{"formula": "an extra Ir atom in densified amorphous SiO2", "case": "charge +2, Fermi level at mid-gap, mean over cells' lowest sites", "xc": "r2SCAN", "remark": "not checked against measurements; the glass is a bond-switching model", "solution energy with respect to elemental bulk Ir [eV]": 7.19, "dissolution energy with respect to a free Ir atom [eV]": 0.08}
{"formula": "titanium monosilicide (TiSi)", "sg": "Pnma", "case": "La_Si", "xc": "optB86b-vdW on r2SCAN geometries", "remark": "not checked against measurements", "solution energy of La relative to bulk La and bulk Si [eV]": 4.81}
{"formula": "Rh atom dissolved interstitially in amorphous GeSe₂", "case": "q = -1 e, Fermi level in mid-gap, arithmetic mean over the global-minimum sites of the cells", "xc": "r2SCAN", "remark": "not checked against measurements; a learned potential made the glass; the guest binds to a flaw of the glass in some cells", "solution energy with respect to elemental bulk Rh [eV]": -0.65, "dissolution energy with respect to a free Rh atom [eV]": -6.06}
{"formula": "wolfram (W)", "sg": "Pm-3n", "case": "Cl–vacancy complex, lowest-energy W site, Cl with 8 W neighbours, energy includes creating the vacancy, referenced to gaseous Cl₂", "xc": "r2SCAN+rVV10 on rescaled r2SCAN geometries", "remark": "not checked against measurements", "E_sol (no ZPE) [eV]": 4.39, "energy of dissolution (r2SCAN ZPVE included) [eV]": 4.42}
{"formula": "tantalum mononitride (TaN)", "sg": "P-62m", "case": "Sc_Ta, most stable of the symmetry-inequivalent sites", "xc": "optB86b-vdW on r2SCAN geometries", "remark": "not checked against measurements; may not be converged with the cell's size", "solution energy of Sc relative to bulk Sc and bulk Ta [eV]": -1.96}
{"formula": "an extra Co atom in amorphous Si4O5N2", "case": "charge +3, Fermi level at mid-gap, mean over cells' lowest sites", "xc": "PBEsol on r2SCAN geometries", "remark": "not checked against measurements; a learned potential made the glass; charge or spin leaves the guest in some cells; an electronic state is unsure", "solution energy with respect to elemental bulk Co [eV]": 7.44, "dissolution energy with respect to a free Co atom [eV]": 1.62}
{"formula": "Re", "sg": "P63/mmc", "case": "F trapped at a vacancy, F next to 3 Re, including the vacancy's formation, F taken from F2 gas", "xc": "r2SCAN", "remark": "not checked against measurements", "E_sol (no ZPE) [eV]": 1.45, "solution energy E_sol including zero-point energy [eV]": 1.48}
{"formula": "ZrC", "sg": "Fm-3m", "case": "interstitial Re", "xc": "PBEsol on r2SCAN geometries", "remark": "not checked against measurements", "Re defect formation energy (reference: elemental bulk Re) [eV]": 9.06}
{"formula": "In atom dissolved interstitially in amorphous Ta₅₀N₃₂O₁₈", "case": "seeded in the largest open-volume sites and relaxed, site-averaged", "xc": "r2SCAN", "remark": "not checked against measurements; a learned potential made the glass", "solution energy with respect to elemental bulk In [eV]": 1.78}
{"formula": "Mo3Si", "sg": "Pm-3n", "case": "Pt on Si's site, rich limits set by the pure elements or spontaneous vacancies, ignoring other compounds", "xc": "RPBE on r2SCAN geometries", "remark": "not checked against measurements", "defect formation energy of dissolved Pt, Mo-rich chemical potentials, bulk Pt reference [eV]": -0.44, "defect formation energy of dissolved Pt, Si-rich chemical potentials, bulk Pt reference [eV]": 0.78}
{"formula": "pentatitanium trisilicide (Ti₅Si₃)", "sg": "P6₃/mcm", "case": "La_Ti, most stable of the symmetry-inequivalent sites", "xc": "RPBE on r2SCAN geometries", "remark": "not checked against measurements", "solution energy of La relative to bulk La and bulk Ti [eV]": 2.21}
{"formula": "TiAl3", "sg": "I4/mmm", "case": "Be on Ti's site, rich limits set by the pure elements or spontaneous vacancies, ignoring other compounds", "xc": "RPBE on r2SCAN geometries", "remark": "not checked against measurements", "defect formation energy of dissolved Be, Ti-rich chemical potentials, bulk Be reference [eV]": 2.88, "defect formation energy of dissolved Be, Al-rich chemical potentials, bulk Be reference [eV]": 1.33}
{"formula": "dipalladium silicide (Pd₂Si)", "sg": "P-62m", "case": "Naᵢ", "xc": "optB86b-vdW on r2SCAN geometries", "remark": "not checked against measurements", "Na defect formation energy (reference: elemental bulk Na) [eV]": 1.26}
{"formula": "a-WO₃", "case": "one N2 molecule, guest in the most stable position of one cell, its centre 2.98 Å from the nearest atom of the empty glass, nearest guest–host pair N–O at 2.84 Å", "xc": "rev-vdW-DF2 on r2SCAN+rVV10 geometries", "remark": "not checked against measurements; a learned potential made the glass; its cells are open ones, with large voids", "binding energy of the dissolved species in the host (free gas as zero, negative if bound) [eV]": -0.26}
{"formula": "AlIr", "sg": "Pm-3m", "case": "Hf_Al", "xc": "RPBE on r2SCAN geometries", "remark": "not checked against measurements", "solution energy of Hf relative to bulk Hf and bulk Al [eV]": 0.59}
{"formula": "Sb atom dissolved interstitially in amorphous AlN", "case": "q = +1 e, Fermi level in mid-gap, arithmetic mean over the global-minimum sites of the cells", "xc": "HSE06 on r2SCAN geometries", "remark": "not checked against measurements; a learned potential made the glass; the glass settled further in some cells", "dissolution energy with respect to a free Sb atom [eV]": -0.31}
{"formula": "IrO2", "sg": "P42/mnm", "case": "Zn on Ir's site", "xc": "r2SCAN", "remark": "not checked against measurements", "solution energy of Zn relative to bulk Zn and bulk Ir [eV]": -0.86}
{"formula": "zirconium disilicide (ZrSi₂)", "sg": "Cmcm", "case": "Ir_Si, lowest-energy inequivalent site, rich limits bounded by the elemental phases or spontaneous vacancy formation, competing compounds not considered", "xc": "r2SCAN", "remark": "not checked against measurements", "defect formation energy of dissolved Ir, Zr-rich chemical potentials, bulk Ir reference [eV]": -1.07, "defect formation energy of dissolved Ir, Si-rich chemical potentials, bulk Ir reference [eV]": -0.27}
{"formula": "AlCTi₂", "sg": "P6₃/mmc", "case": "Ni_Ti", "xc": "optB86b-vdW on r2SCAN geometries", "remark": "not checked against measurements", "solution energy of Ni relative to bulk Ni and bulk Ti [eV]": 2.45}
{"formula": "WN", "sg": "Pm-3m", "case": "Cd on W's site", "xc": "PBEsol on r2SCAN geometries", "remark": "not checked against measurements", "solution energy of Cd relative to bulk Cd and bulk W [eV]": 4.35}
{"formula": "molybdenum mononitride (MoN)", "sg": "Pnma", "case": "Cr_Mo", "xc": "r2SCAN", "remark": "not checked against measurements; the perfect host can distort, which makes this less sure", "solution energy of Cr relative to bulk Cr and bulk Mo [eV]": 0.01}
{"formula": "Ti2CN", "sg": "I41/amd", "case": "Ge on Ti's site, an ordered alloy", "xc": "optB86b-vdW on r2SCAN geometries", "remark": "not checked against measurements", "solution energy of Ge relative to bulk Ge and bulk Ti [eV]": 5.66}
{"formula": "RhAl", "sg": "Pm-3m", "case": "Mo on Al's site, rich limits set by the pure elements or spontaneous vacancies, ignoring other compounds", "xc": "optB86b-vdW on r2SCAN geometries", "remark": "not checked against measurements", "defect formation energy of dissolved Mo, Rh-rich chemical potentials, bulk Mo reference [eV]": 1.58, "defect formation energy of dissolved Mo, Al-rich chemical potentials, bulk Mo reference [eV]": 3.31}
{"formula": "niobium trialuminide (NbAl₃)", "sg": "I4/mmm", "case": "nitrogen trapped by the niobium vacancy, N adjacent to 5 Al, relative to the defect-free crystal and gas-phase N₂, pure Nb as reservoir for the removed Nb", "xc": "r2SCAN+rVV10 on rescaled r2SCAN geometries", "remark": "not checked against measurements", "E_sol (no ZPE) [eV]": 2.08, "energy of dissolution (r2SCAN ZPVE included) [eV]": 2.08}
{"formula": "niobium mononitride (NbN)", "sg": "P-6m2", "case": "Zn_Nb, chemical potentials bounded by the elemental phases or spontaneous vacancy formation, competing compounds not considered", "xc": "PBEsol on r2SCAN geometries", "remark": "not checked against measurements", "defect formation energy of dissolved Zn, Nb-rich chemical potentials, bulk Zn reference [eV]": 4.06, "defect formation energy of dissolved Zn, N-rich chemical potentials, bulk Zn reference [eV]": 1.40}
{"formula": "Al₃Ru₂", "sg": "I4/mmm", "case": "Au_Ru, chemical potentials bounded by the elemental phases or spontaneous vacancy formation, competing compounds not considered", "xc": "r2SCAN", "remark": "not checked against measurements", "defect formation energy of dissolved Au, Ru-rich chemical potentials, bulk Au reference [eV]": 0.72, "defect formation energy of dissolved Au, Al-rich chemical potentials, bulk Au reference [eV]": -1.19}
{"formula": "Zn atom dissolved interstitially in amorphous Y₂O₃", "case": "q = +1 e, Fermi level in mid-gap, arithmetic mean over the global-minimum sites of the cells", "xc": "DD-PBE0 on r2SCAN geometries", "remark": "not checked against measurements; a learned potential made the glass; the glass settled further in some cells", "dissolution energy with respect to a free Zn atom [eV]": -1.29}
{"formula": "interstitial Ti in a-SiN:H with 20 at.% H", "case": "q = +1 e, Fermi level in mid-gap, arithmetic mean over the global-minimum sites of the cells", "xc": "r2SCAN+rVV10 on r2SCAN geometries", "remark": "not checked against measurements; the glass is a bond-switching model", "solution energy with respect to elemental bulk Ti [eV]": -0.68, "dissolution energy with respect to a free Ti atom [eV]": -5.56}
{"formula": "titanium monocarbide (TiC)", "sg": "Fm-3m", "case": "Sc_Ti, chemical potentials bounded by the elemental phases or spontaneous vacancy formation, competing compounds not considered", "xc": "optB86b-vdW on r2SCAN geometries", "remark": "not checked against measurements", "defect formation energy of dissolved Sc, Ti-rich chemical potentials, bulk Sc reference [eV]": 0.16, "defect formation energy of dissolved Sc, C-rich chemical potentials, bulk Sc reference [eV]": -0.70}
{"formula": "Ru atom dissolved interstitially in amorphous TeO₂", "case": "q = +4 e, Fermi level in mid-gap, arithmetic mean over the global-minimum sites of the cells", "xc": "r2SCAN", "remark": "not checked against measurements; a learned potential made the glass", "solution energy with respect to elemental bulk Ru [eV]": 2.06, "dissolution energy with respect to a free Ru atom [eV]": -4.21}
{"formula": "one extra Au atom in organosilicate glass (SiCOH) with a 1:1 methyl:Si ratio", "case": "total cell charge 0, mean over cells of the lowest-energy site", "xc": "HSE06 on r2SCAN geometries", "remark": "not checked against measurements; the glass is a bond-switching model", "dissolution energy with respect to a free Au atom [eV]": 0.05}
{"formula": "Zr atom dissolved interstitially in amorphous Cu₅₀Zr₅₀", "case": "seeded in the largest open-volume sites and relaxed, site-averaged", "xc": "r2SCAN", "remark": "not checked against measurements; a learned potential made the glass", "solution energy with respect to elemental bulk Zr [eV]": 0.74, "solution energy at the saddle point of the lowest-barrier hop, relative to bulk Zr [eV]": 1.98}